α-gallium nitride, pair made of a Mg-for-Ga substitution and an Al-for-Ga substitution (Mg_{Ga}–Al_{Ga}), charge 0, spin 1/2, about C1 symmetry, nucleus: Ga with 4 N at 1.91 to 1.96 Å, 1.91 Å from the atom with the most spin, the higher in isotropic coupling's size of 2 such | DD-PBE0 on HSE06 geometries (remark: may not be the lowest state of this charge; not fully relaxed; the cell is far too small for this state) | C_Q(⁶⁹Ga) -10.0 MHz | atomic spin population (Voronoi partitioning) -0.002 electrons